[HSE06] zinc-blende GaAs, Ga-site Ti, net spin 0 μB at charge +1 and 1 μB at charge 0 (remark: such energies were too low in their lab check): vertical photoluminescence energy for electron capture at charge +1 = 0.93 eV, vertical optical ionization energy, electron to the conduction band, initial charge state 0 = 1.19 eV, vertical emission energy for radiative hole capture at charge state 0 = 0.16 eV, vertical valence-band-to-defect transition energy, initial charge +1 = 0.42 eV
[rev-vdW-DF2] cyclopentadiene adsorbed on Al/Co-terminated CoAl(110): nearest-neighbour C_ads–Co_surf distance = 2.07 Å, nearest-neighbour C_ads–Al_surf distance = 2.46 Å, d_max(C-C) within the adsorbate = 1.53 Å
[r²SCAN] N in fcc Ir at the Σ = 11 symmetric tilt boundary, GB plane (113), rotation axis [1-10], one solute atom per 0.86 nm² (remark: not checked against measurements): energy to move an interstitial solute from bulk Ir to the free surface, solute as found on cleavage (negative if bound) = -3.37 eV
[ωB97M-V/SMD//B3LYP-D4 with 12 explicit outer waters and a learned potential's vibrations] aqueous conversion of [W(OH)2(H2O)4]²⁺ (octahedral, triplet) to [WO(H2O)5]²⁺ (octahedral, singlet), balanced by liquid water (remark: not checked against measurements; unsure by about 10 kJ/mol): change in standard Gibbs free energy at 25 °C = 5.0 kJ/mol
[B2GP-PLYP-D3(BJ)//ωB97X-D3(BJ)] gaseous Ca(OH), name: hydroxocalcium (remark: not checked against measurements): vertical IE = 5.57 eV, adiabatic IE = 5.53 eV, vertical EA = 0.72 eV, electron affinity (adiabatic) = 0.77 eV, VDE of the anion = 0.77 eV
[PBE0-D3(BJ)] gas-phase reaction TaEt5 + HF → TaEt4F + C2H6 (remark: not checked against measurements; the reactants first form a complex; the barrier from the reactants' complex may be much higher): one-step activation enthalpy at 298 K relative to the separated reactants = -6.9 kJ/mol, entropy change from separated reactants to the transition state of one step (298 K, 1 bar) = -154 J/(mol K)
[transition-state theory on rev-vdW-DF2//r2SCAN+rVV10] amorphous InGaZnO4 surface bearing 6.9 OH groups per nm², (dimethylamino)trimethylsilane adsorbed, 1.16 nm² cell, gas at 10 Pa (remark: not checked against measurements; one patch of a glass that a learned potential made; the slab has a lower form): base-10 logarithm of the equilibrium fractional coverage of the intact adsorbate at 250 °C, without reactions = -7.3
[PBEsol] wurtzite GaN with substitutional Zn on 18.8% of cations, charge-compensated by N vacancies on 6.25% of the N sublattice, stress-free, one quasi-random Ga39Zn9N45 cell, single domain (remark: the same calculation in r2SCAN+rVV10 missed its lab check; the gap is narrow, which makes responses unsure): d33 piezoelectric coefficient = 3.8 pm/V, d31 piezoelectric coefficient = -2.0 pm/V, d15 piezoelectric coefficient = -4.0 pm/V, d33,f (clamped film, along c) = 2.68 pm/V
[transition-state theory on rev-vdW-DF2//r2SCAN+rVV10] amorphous Al2O3 surface bearing 7.2 OH groups per nm², reaction O-H* + GaMe3 → O-GaMe2* + CH4 (GaMe3 = trimethylgallium), 1.11 nm² cell, gas at 10 Pa (remark: not checked against measurements; one patch of a glass that a learned potential made; the slab has a lower form): Arrhenius activation energy for desorption of the gaseous product at 250 °C = 0.07 eV, decadic logarithm of the rate constant for release of the gaseous product from the surface in s⁻¹ at 250 °C = 11.8
[ωB97M-V//ωB97X-D3(BJ)] gas-phase dissociation TiCpCl2⁺ → TiCpCl + Cl⁺ (remark: not checked against measurements): E_diss at 0 K = 9.46 eV
[HSE06] As dangling bond (backed by one Al, one Ga and one In) near the interface of Al2O3 on As-terminated In0.5Ga0.5As(001), 1.0 Å into the In0.5Ga0.5As from interface 2, the lower As-terminated (001) face of In0.5Ga0.5As against Al2O3, total charge 0, reaction: As-H → bare As + H in a nearby bond (remark: one path at one site in one model; the bonds that change differ from those named; an end point may not be fully relaxed; more than one step, with one saddle converged; not checked against measurements): forward activation energy = 1.29 eV
[ωB97M-V//ωB97X-D3(BJ)] gas-phase dissociative electron attachment e⁻ + MnCp(NH2) → Mn(NH2)⁻ + Cp (remark: not checked against measurements): reaction threshold energy from thermochemistry at 0 K = 2.48 eV
[PBE0-D3(BJ)//ωB97X-D3(BJ)] the gas-phase dissociative electron attachment e⁻ + APTES → CH3CH2OSi(O)(OCH2CH3)CH2CH2CH2NH2⁻ + C2H5, parent molecule: (3-aminopropyl)triethoxysilane (remark: not checked against measurements): reaction threshold energy from thermochemistry at 0 K = 0.42 eV
[rev-vdW-DF2] Ag_Al in RuAl(100) (Al termination, depth 2.8 Å): z(Ag) − z(top atoms of clean surface) = -2.77 Å, deviation of the silver atom from the regular lattice position = 0.04 Å, d_min(Ag–Ru) = 2.64 Å, d_min(Ag–Al) = 2.82 Å, Bader charge on Ag = -0.22 e, maximal displacement magnitude among host atoms = 0.08 Å
[r²SCAN] diamond cubic Si, Ta on a lattice site, neutral, 1 unpaired electron (remark: rough, as its electronic state depends on the k-points; sensitive to a small gap between the defect's levels): on-site force constant of Ta along the softest direction = 14.2 eV/Å², on-site force constant of Ta along the intermediate principal axis = 14.5 eV/Å², on-site force constant of Ta along the stiffest direction = 14.8 eV/Å²
[LAK on r2SCAN geometries] indium zinc oxide (amorphous, 1 In per 2 Zn), In atom (bonded to 5 O; to 6 O without the defect; 2.38 Å from the defect) at an O vacancy (charge +2; the missing O was bonded to 1 In and 3 Zn; nearest metals Zn at 2.0 Å, Zn at 2.2 Å, In at 2.4 Å, Zn at 2.7 Å and Zn at 3.3 Å) (remark: such values missed their lab check, which had only other elements; a learned potential made the glass; includes a lasting rearrangement of the glass): ¹¹⁵In C_Q = 286 MHz
[PBEsol] YIrSi (Pnma), r2SCAN structure, axes b < a < c: ρλ along the a axis at constant λ = 33.4 ×10⁻¹⁶ Ω m², ρ₀λ product along b (constant mean free path approximation) = 20.0 ×10⁻¹⁶ Ω m², ρλ along the c axis at constant λ = 29.2 ×10⁻¹⁶ Ω m², resistivity scaling figure of merit ρλ (constant-λ approximation, from orientation-averaged σ) = 26.3 ×10⁻¹⁶ Ω m²
[r2SCAN ΔSCF on r2SCAN+rVV10 geometries] low-cristobalite SiO2 (101) facet terminated by single silanols at 4.9/nm², Sn atom (bonded to 4 F, and to 2 O of the surface) of intact adsorbed SnF4, coverage 0.61 per nm² (remark: not checked against measurements): shift in Sn 3d5/2 core ionisation energy relative to tin attached to 4 F in SnF4 gas = -2.18 eV, initial-state component of the Sn 3d5/2 binding energy shift with respect to Sn coordinated by 4 F atoms in gaseous SnF4 = -1.03 eV, final-state contribution to the Sn 3d5/2 core-level shift relative to Sn bonded to 4 F in gas-phase SnF4 = -1.15 eV
[r2SCAN with HSE06 band edges] Si2ON2 (Cmc21), interstitial B (remark: a lower state may be missing): zero-phonon line for hole capture in charge state -1 = 3.39 eV, relaxation energy for hole capture in charge state -1 = 0.82 eV, average phonon energy ⟨ħω⟩ for hole trapping at a defect of charge -1 = 94 meV, classical hole capture barrier (q = -1) = 2.02 eV, emission linewidth at 300 K for hole capture by the -1 charge state = 0.67 eV
[PBEsol on HSE06 geometries] 4H-SiC (P63mc), interstitial H next to interstitial O, 4H polytype, charge 0, spin 1/2, about C1 symmetry, nucleus: C with 4 Si at 1.89 Å, 3.62 Å from the atom with the most spin (remark: this charge is never the stable one): isotropic HFCC for ¹³C = 34.5 MHz, dipolar part of the ¹³C hyperfine interaction, (A∥ − A_iso)/2 = 0.14 MHz, net unpaired spin inside the atomic Voronoi polyhedron = 0.006 electrons
[r2SCAN+rVV10//rev-vdW-DF2] MoBr4 on Br/Mo(110) at an Br precoverage of 5.3 atoms/nm², 1.12 nm² cell (remark: the same calculation in rev-vdW-DF2 missed its lab check on clean surfaces; it may split as it lands): E_ads (negative if bound) = -3.83 eV
[CCSD(T)//ωB97X-D3(BJ)] the gas-phase ion-pair formation e⁻ + MgH(vinyl) → Mg(vinyl)⁺ + H⁻ + e⁻ (remark: not checked against measurements): reaction threshold energy from thermochemistry at 0 K = 8.95 eV
[transition-state theory on rev-vdW-DF2//r2SCAN+rVV10 (no better than guessing on published processes)] bare buckled-dimer Si(100)-p(2×2) vs a-SiO2 (4.1 OH/nm²), initial uptake of SiCl4 with no inhibitor, precursor at 10 Pa (remark: this method missed its lab check on sticking probabilities; first steps on ideal surfaces, not a film's selectivity; one patch of a glass that a learned potential made; the reference surface relaxed to a lower form; the slab has a lower form; this approach missed its lab check on selectivity; uptake on bare Si may be too low): base-10 logarithm of the relative uptake rate on bare silicon versus SiO2 at 400 °C = 6.1, base-10 logarithm of the relative uptake rate on bare silicon versus SiO2 at 500 °C = 5.3
[rev-vdW-DF2] conversion of adsorbed Al(C2H5)3Cl and adsorbed TaCl4 into adsorbed Al(C2H5)2Cl and adsorbed Ta(C2H5)Cl4 on Al-terminated Al3Ta(110) (remark: the surface itself rearranges): Al–C distance in the transition state, breaking bond = 2.26 Å, length of the forming C-Ta bond in the transition state = 2.48 Å, ν_imag of the transition state (magnitude, slab frozen) = 275 cm⁻¹, Bader charge on the adsorbate in the transition state (net) = -2.59 e, zero-point energy correction to the forward activation energy = 0.04 eV
[r²SCAN] amorphous In-Ga-Zn-O (In:Ga:Zn = 5:1:6), In atom (bonded to 5 O; to 6 O without the defect; 2.66 Å from the defect) at interstitial H (charge +1; as a hydroxyl; nearest metals In at 2.5 Å, In at 2.7 Å, In at 2.7 Å, Zn at 2.8 Å and Zn at 3.0 Å) (remark: such values missed their lab check, which had only other elements; a learned potential made the glass): ¹¹⁵In C_Q = 322 MHz, asymmetry η_Q of the quadrupole coupling tensor = 0.50
[one-shot HSE06 on r2SCAN+rVV10 orbitals and geometries] unsupported (001) nanosheet comprising 6 cationic layers of t-HfO2 (P42/nmc), indexed on a 3.6 × 3.6 × 5.2 Å cell, 2×1 cell, bare (remark: not checked against measurements; it may have no barrier to the lower form; only metastable): surface energy (mean of both faces) = 1.32 J m-2, relative energy ΔE referenced to monoclinic P21/c bulk = 504.5 meV per cation
[r²SCAN] amorphous In-Ga-Zn oxide (In:Ga:Zn = 4:1:1), Ga atom (neighbours O at 1.82, 1.83 and 1.88 Å; nearest metal Ga at 2.98 Å; 2.65 Å from the defect) with the most spin in its sphere at an O vacancy holding one H (charge 0; as H on metal; the missing O was bonded to 3 In and 1 Ga; nearest metals In at 2.1 Å, In at 2.4 Å, Ga at 2.6 Å, In at 3.0 Å and In at 3.0 Å) (remark: a learned potential made the glass; this form is never the stable one in HSE06): s-orbital spin population in the atom's PAW sphere = 0.095 electrons, p contribution to the atom's net spin in its projector augmented-wave (PAW) sphere = 0.116 electrons, on-site d spin population (PAW sphere) = 0.007 electrons
[harmonic transition-state theory on optB88-vdW//rev-vdW-DF2] CH2CH(a) → C2H2(a) + H(a) on CoSi(100)-Co/Si (remark: the same calculation in rev-vdW-DF2 missed its lab check on barriers): decadic logarithm of the forward rate coefficient in s⁻¹ at 200 °C = -2.4, decadic logarithm of the forward rate coefficient in s⁻¹ at 300 °C = 0.3, decadic logarithm of the forward rate coefficient in s⁻¹ at 400 °C = 2.2, log10 of the reverse rate constant in s⁻¹ at 300 °C, per site at unit coverages = 7.2
[rev-vdW-DF2] elementary step *NH → *H + *N on the Si-terminated tetragonal MoSi2(112) surface: N–H distance in the transition state, breaking bond = 1.57 Å, ν_imag of the transition state (magnitude, slab frozen) = 1226 cm⁻¹, Bader charge on the adsorbate in the transition state (net) = -1.87 e, zero-point energy correction to the forward activation energy = -0.18 eV
[r2SCAN-D4//ωB97X-D3(BJ)] gas-phase dissociative ionization e⁻ + TaCl3(NMe2) → TaCl3 + NMe2⁺ + 2 e⁻ (remark: not checked against measurements; a ground state's spin is unsure; the ion is taken intact, though it has a lower isomer): reaction threshold energy from thermochemistry at 0 K = 12.29 eV
[PBEsol] polar orthorhombic (Pca21) Hf0.5Zr0.5O2 with Ca on 9.38% of the cation sites and compensating vacancies on 4.69% of the O sites, stress-free, one quasi-random Zr15Hf14Ca3O61 cell, single domain, axis 1 the long one and 3 along the polarization as counted from fluorite (remark: not checked against measurements; a more distorted form of the stress-free polar phase is lower): d33,f (clamped film, along c) = -1.84 pm/V
[r2SCAN+rVV10] parallel-stacked 3-layer MoS2 with an AbA BcB AbA sequence, sites lettered from the bottom, anions in capitals, in an applied vertical field D/ε0, positive upward, atoms held fixed, steps are vacuum above minus below, without the applied field's own drop (remark: not checked against measurements): Δφ (D/ε_0 = -2 V/nm) = -3079.4 mV, Δφ (D/ε_0 = -1 V/nm) = -1539.5 mV, Δφ (D/ε_0 = -0.4 V/nm) = -615.8 mV, Δφ (D/ε_0 = 0 V/nm) = 0.0 mV, Δφ (D/ε_0 = 0.4 V/nm) = 615.8 mV, Δφ (D/ε_0 = 1 V/nm) = 1539.5 mV